DFT results

* R-3 ZnPdF6(01-12) on R-3 MgPdF6(01-12): r2SCAN+rVV10 with HSE06 band edges valence offset (film less substrate) -0.0238 eV, conduction offset (film less substrate) -0.360 eV
* NbV$_{2}$W$_{7}$(10$\bar{2}$) surface (space group P2/m, No. 10): r²SCAN surface energy 3.6 J/m2
* InSeS (space group P21/c): r2SCAN+rVV10 energy of formation -0.5 eV/atom
* BaHBr(001)/Si(100) junction, lattice match 2: r2SCAN+rVV10 shortest distance across 2.67 Å, interface dipole -0.603 eV
* hexagonal CdS(11$\bar{2}$0)/monoclinic HfO$_{2}$(111) junction, lattice match 2: r2SCAN+rVV10 work of separation 0.632 J/m², shortest distance across 2.24 Å, interface dipole 0.0252 eV
* Cu(111) on LiTaO$_{3}$(11$\bar{2}$0): r2SCAN+rVV10 with HSE06 band edges (remark: this method failed a lab check: a barrier's change between two metals on one substrate) electron barrier 1.07 eV, hole barrier 4.18 eV
* interface between Ru(0001) and BaO(001): r2SCAN+rVV10 (remark: this method failed a lab check: a work of adhesion's change between two substrates) work of separation 0.950 J/m², work of adhesion (at most twice the metal's surface energy) 0.949 J/m², contact angle 135 degrees
* Pt(110) on AgAlO$_{2}$(10$\bar{1}$0): r2SCAN+rVV10 with HSE06 band edges (remark: this method failed a lab check: a barrier's change between two metals on one substrate) electron barrier 1.27 eV, hole barrier 1.61 eV